Relaxed structures from a DFT study of Ca on Hf's site next to S on O's site in HfO2 (P21/c)

They can include metastable forms and reference structures, such as a clean host or a free molecule. Learned potentials proposed many of the starting structures, and made any amorphous part.

A periodic cell (CaHf47O95S, charge +2), relaxed in r2SCAN:
144
Lattice="-4.2421 10.3633 -5.2226 4.2421 10.3633 5.2226 11.0983 -5.1817 -5.2226" pbc="T T T"
Ca 7.567 7.73 -9
O 6.096 6.366 -7.82
O 6.581 3.817 -7.693
O 6.555 9.206 -7.688
O 8.739 6.916 -7.174
O 8.483 1.721 -7.031
O 3.334 6.923 -7.005
Hf 5.023 2.767 -6.755
Hf 0.017 8.003 -6.732
Hf 5.08 7.98 -6.745
Hf 7.28 0.211 -6.322
Hf 2.19 5.395 -6.317
Hf 2.244 10.58 -6.345
Hf 7.297 10.583 -6.333
Hf 7.107 5.294 -6.243
O 9.054 9.419 -6.16
O 8.939 -0.888 -6.039
O 3.895 4.289 -6
O 8.967 4.279 -6.012
O -1.149 9.522 -5.989
O 3.931 9.512 -6.032
O 10.831 -3.912 -5.397
O 5.713 1.349 -5.334
O 10.884 1.378 -5.335
O 0.62 6.507 -5.32
O 5.672 6.518 -5.27
O 10.894 6.513 -5.301
O 0.659 11.676 -5.339
O 5.739 11.688 -5.348
O 10.845 11.695 -5.347
O 6.188 3.855 -5.083
O 1.218 8.978 -5.123
O 6.242 9.018 -5.109
O 8.065 6.111 -4.523
O 8.02 0.897 -4.421
O 2.915 6.016 -4.396
O 2.939 11.221 -4.404
O 8.056 11.199 -4.439
O -2.075 11.251 -4.306
Hf -0.231 10.098 -4.17
Hf 9.711 -0.188 -4.138
Hf 4.617 4.964 -4.085
Hf 9.757 4.968 -4.131
Hf 4.672 10.136 -4.138
Hf 9.762 10.147 -4.139
Hf 9.763 15.339 -4.11
Hf 6.859 2.382 -3.685
Hf 11.982 2.39 -3.7
Hf 1.782 7.502 -3.672
Hf 6.873 7.559 -3.708
Hf 6.862 12.723 -3.725
Hf 11.969 12.716 -3.697
Hf 1.821 12.751 -3.728
Hf 12.017 7.537 -3.641
O -1.577 8.537 -3.508
O 8.588 -1.742 -3.436
O 8.561 3.509 -3.405
O 3.49 8.615 -3.418
O 8.602 8.639 -3.446
O 8.562 13.807 -3.44
O 3.478 13.861 -3.406
O 3.43 3.497 -3.318
S -2.161 10.681 -2.753
O 5.3 1.271 -2.72
O 10.404 1.31 -2.745
O 0.193 6.42 -2.703
O 5.307 6.432 -2.697
O 10.406 6.423 -2.719
O 5.273 11.622 -2.734
O 10.392 11.572 -2.736
O 0.285 11.703 -2.733
O 5.283 16.811 -2.721
O 0.459 14.338 -2.603
O 5.81 -1.239 -2.509
O 0.696 3.916 -2.508
O 5.775 3.921 -2.487
O 10.921 3.924 -2.516
O 0.722 9.102 -2.503
O 5.799 9.108 -2.505
O 10.9 9.087 -2.512
O 5.803 14.292 -2.511
O 2.495 1.683 -1.759
O 7.626 1.736 -1.808
O 12.721 1.736 -1.795
O 2.54 6.842 -1.758
O 7.638 6.887 -1.836
O 12.719 6.897 -1.788
O 2.493 12.145 -1.774
O 7.584 12.051 -1.842
O 2.525 17.311 -1.78
Hf -0.902 2.814 -1.512
Hf 4.211 2.783 -1.496
Hf 9.357 2.812 -1.532
Hf -0.89 7.961 -1.534
Hf 4.233 7.999 -1.549
Hf 9.339 7.992 -1.528
Hf 4.243 13.176 -1.517
Hf -0.671 13.19 -1.36
Hf 1.29 0.184 -1.113
Hf 1.291 5.351 -1.058
Hf 6.49 5.384 -1.112
Hf 11.549 5.388 -1.076
Hf 1.375 10.573 -1.08
Hf 6.427 10.572 -1.087
Hf 1.363 15.825 -1.084
O 8.173 4.316 -0.806
O 13.273 4.311 -0.808
O 3.07 9.508 -0.83
O 8.142 9.482 -0.805
O 3.034 14.693 -0.83
O 2.938 4.121 -0.55
O 4.872 6.517 -0.12
O 9.977 6.521 -0.111
O 4.864 11.687 -0.114
O 0.1 3.979 -0.004
O 10.466 3.842 0.1
O 5.381 3.862 0.093
O 5.365 9.013 0.111
O 10.455 9.037 0.107
O 0.224 9.058 0.096
O 0.306 14.224 0.132
O 5.345 14.197 0.109
O 0.272 19.401 0.145
O 12.279 6.035 0.823
O 7.172 6.063 0.805
O 2.077 11.206 0.824
O 7.189 11.258 0.8
O 2.047 16.386 0.801
O 2.041 5.927 0.922
Hf 3.91 5.158 0.998
Hf 8.916 4.982 1.09
Hf 3.8 10.148 1.088
Hf 8.907 10.168 1.08
Hf 3.789 15.322 1.085
Hf 6.063 7.606 1.536
Hf 11.11 7.56 1.518
Hf 5.988 12.731 1.538
O 2.638 8.604 1.774
O 7.738 8.677 1.832
O 2.624 13.809 1.805
O 4.484 6.506 2.501
O 4.438 11.618 2.484
O 4.929 9.13 2.732
Hf 3.329 7.995 3.706

A periodic cell (CaHf47O95S), relaxed in r2SCAN:
144
Lattice="-4.2421 10.3633 -5.2226 4.2421 10.3633 5.2226 11.0983 -5.1817 -5.2226" pbc="T T T"
Hf 7.689 7.583 -8.94
O 6.148 6.492 -8.009
O 6.531 3.766 -7.858
O 6.685 9.095 -7.701
O 8.476 1.706 -7.041
O 3.376 6.902 -7.027
Hf 5.042 2.77 -6.759
O 8.579 6.874 -6.779
Hf -0.016 8.008 -6.74
Hf 5.101 7.964 -6.728
Ca 7.184 5.174 -6.377
Hf 7.296 0.196 -6.334
Hf 2.189 5.403 -6.32
Hf 2.188 10.586 -6.336
Hf 7.312 10.606 -6.319
O 9.089 9.601 -6.096
O 9.029 -0.878 -6.026
O 3.893 4.314 -6.038
O -1.2 9.504 -6.001
O 3.893 9.491 -6.039
O 9.153 4.244 -5.943
O 5.723 1.266 -5.366
O 0.618 11.7 -5.352
O 10.856 -3.838 -5.347
O 10.857 1.318 -5.339
O 0.616 6.522 -5.348
O 5.71 11.73 -5.349
O 10.863 11.719 -5.324
O 5.663 6.578 -5.193
O 6.092 3.733 -5.062
S 8.6 7.028 -5.089
O 1.119 9.037 -5.114
O 6.192 9.112 -5.111
O 8.059 0.898 -4.438
O 2.899 6.034 -4.401
O 2.921 11.254 -4.444
O 8.045 11.271 -4.446
O -2.208 11.232 -4.333
Hf 9.94 4.869 -4.19
Hf 4.605 10.185 -4.151
Hf 9.75 -0.208 -4.13
Hf 4.633 4.961 -4.134
Hf 9.737 10.147 -4.138
Hf -0.466 10.158 -4.119
Hf 9.751 15.315 -4.135
Hf 12.032 2.342 -3.694
Hf 6.861 2.371 -3.711
Hf 12.036 7.536 -3.72
Hf 1.753 7.56 -3.713
Hf 6.837 12.741 -3.72
Hf 11.966 12.736 -3.704
Hf 1.767 12.754 -3.722
Hf 6.652 7.688 -3.642
O 8.582 -1.7 -3.405
O 3.453 3.466 -3.396
O 8.546 3.597 -3.409
O -1.646 8.643 -3.412
O 3.478 8.635 -3.417
O -1.628 13.774 -3.373
O 3.471 13.858 -3.417
O 8.484 13.864 -3.418
O 8.449 8.814 -3.283
O 10.431 6.422 -2.79
O 0.213 11.647 -2.753
O 5.303 1.266 -2.74
O 10.413 1.257 -2.732
O 0.204 6.422 -2.74
O 5.233 6.441 -2.654
O 5.277 11.622 -2.73
O 10.399 11.556 -2.731
O 5.305 16.817 -2.74
O 5.792 -1.249 -2.508
O 0.682 3.918 -2.484
O 5.78 3.936 -2.487
O 10.935 3.9 -2.515
O 0.68 9.111 -2.514
O 5.735 9.121 -2.471
O 10.884 9.053 -2.509
O 0.728 14.313 -2.5
O 5.779 14.297 -2.504
O 7.679 6.739 -2.054
O 2.504 1.718 -1.784
O 7.626 1.723 -1.827
O 12.724 1.757 -1.796
O 2.464 6.925 -1.77
O 12.733 6.9 -1.813
O 7.597 12.036 -1.83
O 2.538 12.085 -1.838
O 2.523 17.259 -1.809
Hf 9.315 7.982 -1.557
Hf -0.895 2.803 -1.525
Hf 4.214 2.81 -1.522
Hf 9.322 2.834 -1.538
Hf -0.89 7.968 -1.537
Hf 4.183 7.962 -1.477
Hf -0.76 13.228 -1.499
Hf 4.233 13.182 -1.526
Hf 1.322 0.215 -1.067
Hf 1.319 5.388 -1.092
Hf 6.431 5.394 -1.1
Hf 11.551 5.404 -1.102
Hf 1.411 10.564 -1.137
Hf 6.43 10.577 -1.063
Hf 1.347 15.79 -1.068
O 3.036 4.306 -0.787
O 8.12 4.28 -0.78
O 13.271 4.32 -0.817
O 3.107 9.512 -0.803
O 3.046 14.67 -0.805
O 8.088 9.388 -0.736
O 9.968 6.508 -0.152
O -0.004 11.674 -0.178
O 4.853 6.499 -0.08
O 4.883 11.696 -0.109
O 0.238 3.835 0.127
O 5.352 3.854 0.116
O 10.454 3.866 0.088
O 0.381 8.997 0.122
O 5.375 9.008 0.128
O 10.467 9.012 0.099
O 0.261 14.226 0.127
O 5.361 14.206 0.114
O 0.25 19.409 0.09
O 7.221 6.128 0.734
O 2.06 6.001 0.83
O 12.28 6.064 0.785
O 2.146 11.219 0.829
O 7.195 11.247 0.801
O 2.083 16.409 0.807
Hf 3.779 4.947 1.108
Hf 8.9 4.978 1.074
Hf 3.821 10.141 1.112
Hf 8.901 10.128 1.084
Hf 3.798 15.328 1.083
Hf 6.004 7.557 1.534
Hf 11.121 7.558 1.512
Hf 6.003 12.736 1.534
O 2.658 8.604 1.788
O 7.702 8.668 1.849
O 2.626 13.824 1.804
O 4.436 6.435 2.514
O 4.445 11.618 2.51
O 4.944 9.112 2.74
Hf 3.364 7.995 3.705

A periodic cell (CaHf47O95S, charge -2), relaxed in r2SCAN:
144
Lattice="-4.2421 10.3633 -5.2226 4.2421 10.3633 5.2226 11.0983 -5.1817 -5.2226" pbc="T T T"
Hf 7.753 7.539 -8.873
O 6.088 6.492 -8.021
O 6.585 3.816 -7.838
O 6.662 9.106 -7.713
O 8.465 1.732 -7.001
O 3.328 6.945 -7.009
O 8.49 7.039 -7.008
Hf 5.083 2.8 -6.757
Hf -0.019 7.984 -6.758
Hf 5.098 7.965 -6.747
Hf 7.3 0.188 -6.323
Ca 7.303 5.315 -6.333
Hf 2.202 5.401 -6.304
Hf 2.174 10.579 -6.325
Hf 7.314 10.578 -6.302
O 3.929 4.369 -6.067
O -1.173 9.513 -6.053
O 3.908 9.527 -6.052
O 9.047 -0.866 -6.05
O 9.257 4.315 -5.981
O 9.062 9.548 -6.047
O 10.866 -3.862 -5.35
O 5.745 1.273 -5.352
O 10.848 1.307 -5.32
O 0.61 6.525 -5.341
O 10.865 6.493 -5.308
O 0.606 11.704 -5.34
O 5.721 11.713 -5.332
O 10.847 11.7 -5.316
O 5.599 6.658 -5.233
O 6.096 3.691 -5.105
O 1.121 9.024 -5.12
O 6.215 9.117 -5.11
O 8.004 0.777 -4.392
O 2.904 6.013 -4.382
O -2.185 11.198 -4.389
O 2.884 11.219 -4.401
O 8.028 11.214 -4.377
Hf 9.769 -0.237 -4.127
Hf 9.977 4.844 -4.126
Hf 4.716 4.992 -4.148
Hf -0.458 10.136 -4.13
Hf 9.757 10.125 -4.128
Hf 4.599 10.193 -4.146
Hf 9.779 15.327 -4.125
Hf 12.037 2.319 -3.681
Hf 6.901 2.358 -3.721
S 7.749 5.618 -3.69
Hf 1.766 7.548 -3.703
Hf 11.991 7.557 -3.684
Hf 11.964 12.742 -3.69
Hf 1.738 12.76 -3.706
Hf 6.855 12.752 -3.702
Hf 6.687 7.74 -3.63
O 8.798 3.177 -3.511
O -1.588 13.812 -3.46
O 3.498 13.778 -3.456
O 8.576 -1.733 -3.442
O 3.476 3.466 -3.439
O -1.622 8.608 -3.434
O 3.483 8.628 -3.431
O 8.556 8.591 -3.446
O 8.532 13.838 -3.44
O 10.459 1.209 -2.696
O 5.308 1.254 -2.738
O 0.204 6.408 -2.733
O 10.469 6.418 -2.701
O 5.187 6.481 -2.651
O 0.19 11.618 -2.723
O 5.272 11.642 -2.724
O 10.397 11.574 -2.721
O 5.285 16.799 -2.732
O 5.786 -1.25 -2.512
O 0.689 3.916 -2.493
O 5.761 3.904 -2.488
O 10.981 3.895 -2.488
O 0.689 9.11 -2.515
O 10.886 9.084 -2.509
O 5.717 9.185 -2.476
O 0.708 14.299 -2.508
O 5.775 14.304 -2.503
O 2.493 1.742 -1.792
O 12.749 1.738 -1.766
O 7.585 1.758 -1.762
O 12.744 6.917 -1.777
O 2.45 6.955 -1.751
O 2.486 12.113 -1.789
O 7.557 12.144 -1.774
O 2.489 17.29 -1.79
Hf -0.874 2.796 -1.511
Hf 4.225 2.825 -1.534
Hf 9.339 2.781 -1.538
O 7.396 7.229 -1.488
Hf -0.876 7.972 -1.519
Hf 4.191 7.98 -1.478
Hf 9.272 7.976 -1.511
Hf -0.909 13.159 -1.535
Hf 4.219 13.175 -1.529
Hf 6.482 5.435 -1.152
Hf 1.331 0.217 -1.09
Hf 1.322 5.382 -1.082
Hf 11.56 5.403 -1.075
Hf 1.334 10.579 -1.098
Hf 6.434 10.611 -1.067
Hf 1.319 15.763 -1.079
O 8.194 4.344 -0.863
O 8.215 9.625 -0.866
O 3.061 4.34 -0.83
O 13.296 4.332 -0.825
O 3.077 9.557 -0.827
O 3.053 14.698 -0.834
O 4.85 6.522 -0.082
O 9.945 6.502 -0.121
O 4.864 11.717 -0.104
O 0.25 3.834 0.122
O 10.472 3.848 0.1
O 5.373 3.852 0.094
O 0.438 8.953 0.114
O 5.36 9.037 0.121
O 10.451 8.986 0.092
O 0.248 14.202 0.119
O 5.353 14.214 0.107
O 0.272 19.389 0.082
O 2.075 6.005 0.827
O 12.262 6.033 0.817
O 2.062 11.214 0.834
O 7.162 11.212 0.84
O 2.057 16.383 0.823
O 7.137 5.962 0.853
Hf 3.826 4.964 1.084
Hf 8.892 4.961 1.08
Hf 3.795 10.152 1.097
Hf 8.911 10.158 1.07
Hf 3.784 15.327 1.084
Hf 6.016 7.542 1.502
Hf 11.107 7.551 1.519
Hf 6.013 12.758 1.532
O 7.748 8.602 1.75
O 2.663 8.601 1.79
O 2.629 13.804 1.793
O 4.436 6.435 2.517
O 4.434 11.617 2.499
O 4.952 9.112 2.716
Hf 3.378 7.996 3.706
